DFT results

| Formula | Symmetry | Case | Theory | Remark | Result |
|---|---|---|---|---|---|
| monoclinic TiTaNbC3 (titanium tantalum niobium carbide) | Pm | - | r2SCAN | - | mean density of states in a window of roughly ±0.4 eV centred on EF 0.308 states/eV per atom |
| Zr2Se3Te | P-3m1 | - | rSCAN | - | mean density of states in a window of roughly ±0.4 eV centred on EF 0.188 states/eV per atom |
| HfNbSi2O8 | P2 | - | r2SCAN | doubtful | mean density of states in a window of roughly ±0.4 eV centred on EF 0.310 states/eV per atom |
| Sr3CrN3 | P63/m | +2% uniaxial strain along [0001] | PBE | - | mean density of states in a window of roughly ±0.4 eV centred on EF 0.281 states/eV per atom; E_strain 1.935 meV atom⁻¹; longitudinal stress in uniaxial tension (+) or compression (−) 1.582 GPa |
| monoclinic CoNiO2 (cobalt nickel oxide) | P2/m | - | LDA | doubtful | mean density of states in a window of roughly ±0.4 eV centred on EF 0.981 states/eV per atom |
| ReMoS4 | P-3m1 | on the lattice of TaMoS4 | PBE | - | mean density of states in a window of roughly ±0.4 eV centred on EF 0.496 states/eV per atom |
| monoclinic VW4Ge3Si7 | Cm | under biaxial strain of -3.6% in the (100) plane, other dimensions fixed | PBEsol | - | mean density of states in a window of roughly ±0.4 eV centred on EF 0.225 states/eV per atom; E_strain 68.42 meV atom⁻¹; average in-plane stress (tensile positive) -24.40 GPa |
| orthorhombic V2S5 (vanadium sulfide) | Pbam | pressure: 1.5 GPa | PBE | - | mean density of states in a window of roughly ±0.4 eV centred on EF 0.562 states/eV per atom; ΔH relative to I4/mmm -110.0 meV atom⁻¹ |